DFT results

* tetragonal P4mm KNbO<sub>3</sub>(001) slab between two Ni-terminated NiAl(001) contacts held at the same potential, 17 cation planes thick, ending in NbO2, CsCl-type NiAl strained to fit the film, abrupt single-domain model, at the interface that the polarization points away from: r²SCAN+rVV10 (remark: not checked against measurements) number of contacts per unit area between film Nb and electrode Al atoms 6.3 per nm², shortest Nb(film)–Al(electrode) distance 3.37 Å, average Nb–Al contact length (Nb in the film, Al in the electrode) 3.37 Å
* tetragonal P4mm KNbO<sub>3</sub>(001) slab between two Co-terminated CoAl(001) contacts held at the same potential, 17 cation planes thick, ending in NbO2, CsCl-type CoAl strained to fit the film, abrupt single-domain model, at the interface that the polarization points away from: r²SCAN+rVV10 (remark: not checked against measurements) number of contacts per unit area between film Nb and electrode Al atoms 6.3 per nm², shortest Nb(film)–Al(electrode) distance 3.24 Å, average Nb–Al contact length (Nb in the film, Al in the electrode) 3.24 Å